Computed values

r2SCAN+rVV10 run on Si(100)-(2×1), with one NH2 and one H on each dimer, and every NH2 on the same side of the row, I atom (no bond to the surface; accepting 2 H bonds from N) of reacted SiH2I2 (split into H2ISi (on N) and I (with no bond to the surface)), coverage 0.85 per nm² (remark: other products may be lower) finished: closest H···acceptor contact distance in hydrogen bonds received from N–H groups = 2.43 Å, z − z(top heavy atom of the adsorbate-free surface) = 0.6 Å